First-principles data

We ran r²SCAN on SnMoN2S (space group No. 156) and found that its ΔEf is -0.20 eV atom⁻¹. We ran r²SCAN on MgSc2SiO6 (space group No. 14) and found that its ΔEf is -3.38 eV atom⁻¹. When tripotassium phosphide (space group No. 165) is calculated with r²SCAN, the ΔEf is -0.35 eV atom⁻¹. When Hf4Ir7Si6 (space group Im-3m) is calculated with PBE, the ΔEf is -0.97 eV atom⁻¹. We ran r²SCAN on HfIr2Sn2Sb (space group No. 115) and found that its ΔEf is -0.65 eV atom⁻¹. When NaMgAlF6 (space group No. 4) is calculated with r²SCAN, the ΔEf is -3.69 eV atom⁻¹. We ran r²SCAN+rVV10 on Eu3BiO6 (space group No. 146) and found that its ΔEf is -2.67 eV atom⁻¹. We ran r²SCAN on Cu2SnO2 (space group No. 14) and found that its ΔEf is -0.79 eV atom⁻¹. When LaNiIr3Be4 (space group No. 123) is calculated with r²SCAN, the ΔEf is -0.56 eV atom⁻¹. When MgCr2Te4 (space group No. 227) is calculated with r²SCAN+rVV10, the ΔEf is -0.60 eV atom⁻¹. When RbLiCl2 (space group No. 63) is calculated with r²SCAN, the ΔEf is -2.16 eV atom⁻¹. When sodium hexafluorophosphate (space group No. 149) is calculated with r²SCAN, the ΔEf is -2.96 eV atom⁻¹. We ran r²SCAN+U on Rb2NaCoCl6 (space group No. 71) and found that its ΔEf is -1.62 eV atom⁻¹. When ScNi2P2 (space group No. 139) is calculated with r²SCAN, the ΔEf is -1.01 eV atom⁻¹. When Na2Cd4S5 (space group No. 82) is calculated with r²SCANh, the ΔEf is -0.91 eV atom⁻¹. When Tl2PdSe2 (space group No. 71) is calculated with r²SCAN, the ΔEf is -0.43 eV atom⁻¹.